Simulation summary

Q: What does HSE06@PBE give for an isolated sheet of Mo$_{3}$S$_{4}$Se$_{2}$ (+1% biaxial strain in its plane)?
A: The calculated VBM–CBM gap is 2.2 eV.